Crystal & Space group & Case & Method & Remark & Result \\
\hline
In$_{2}$GaTe$_{3}$ & P$\bar{3}$m1 & substitutional silicon impurity at the gallium site (SiGa), 1 in 4 & DFT (r2SCAN) & - & a-axis lattice constant 4.341 angstrom; lattice parameter c 10.52 angstrom; average distance from the dopant site to its 6 nearest neighbors 2.943 angstrom; volume change per atom -0.419 % \\
MoCo3Ni4 & I4/mmm & (100) surface, 8.7 Å film & HISS & - & DOS within ~0.2 eV of E$_{F}$ 0.219 states/eV per atom; spin polarization P close to the Fermi level 35.57 %; maximum local spin moment 2.301 μB \\
rock-salt InP & Fm-3m & Ir substituting for In, 25% Ir & PBEsol+SOC & - & DOS within ~0.4 eV of E$_{F}$ 0.415 states/eV per atom \\
MgGa$_{12}$ & Im$\bar{3}$ & - & DFT (PBEsol) & without LO-TO splitting & highest-frequency Γ mode without LO–TO splitting 250 cm⁻¹ \\